Crystal & Symmetry & System & Functional & Result \\
\hline
AgFeSi2O6 & C2/c, no. 15 & - & r2SCAN+U and HSE06 & static εr 9.7 \\
CdBeS2 & Pmc21, no. 26 & - & r²SCAN & elastic stiffness constant C44 31.3 GPa; elastic stiffness constant C55 26.8 GPa; elastic stiffness constant C66 24.4 GPa \\
CaAgP & Pnma & - & r²SCAN & ε∞ 11.4; ionic dielectric constant ε_ion 7.93; RI 3.38; birefringence Δn 0.229; reflectance in the transparent region below the gap 0.296; high-frequency polarizability α∞ 11.1 Å³ per formula unit \\
Bi2InS4Cl & C2/m & - & r2SCAN+rVV10 & phonon free energy at 50 K 30 meV per atom; phonon free energy at 100 K 24 meV per atom; phonon free energy at 200 K 2 meV per atom; phonon free energy at 298 K -31 meV per atom; phonon free energy at 600 K -175 meV per atom; phonon free energy at 1000 K -424 meV per atom \\
calcium carbide-III & - & hole-type charge carriers & r2SCAN + spin-orbit coupling & Seebeck coefficient S at T = 900 K and doping concentration 1e+18 cm⁻³ 855 μV/K; Seebeck coefficient S at T = 900 K and doping concentration 1e+19 cm⁻³ 656 μV/K; Seebeck coefficient S at T = 900 K and doping concentration 1e+20 cm⁻³ 458 μV/K; Seebeck coefficient S at T = 900 K and doping concentration 1e+21 cm⁻³ 260 μV/K \\
K2IBr & R-3m & - & r2SCAN+rVV10 & square root of the per-axis mean-square displacement (MSD) of K at 298 K 0.172 Å; square root of the per-axis mean-square displacement (MSD) of I at 298 K 0.169 Å; square root of the per-axis mean-square displacement (MSD) of Br at 298 K 0.168 Å \\
Sc(NH3)Br3 & P-1, no. 2 & hole-type charge carriers & HSE06 + spin-orbit coupling & Seebeck coefficient S at T = 900 K and doping concentration 1e+18 cm⁻³ 713 μV/K; Seebeck coefficient S at T = 900 K and doping concentration 1e+19 cm⁻³ 515 μV/K; Seebeck coefficient S at T = 900 K and doping concentration 1e+20 cm⁻³ 318 μV/K; Seebeck coefficient S at T = 900 K and doping concentration 1e+21 cm⁻³ 134 μV/K \\
BaNi2S4 & P21/m & at 300 K & r²SCAN & phonon frequency at 50% of cumulative κ_lat (grain size 100 nm) 61 cm^-1; phonon frequency at 90% of cumulative κ_lat (grain size 100 nm) 204 cm^-1 \\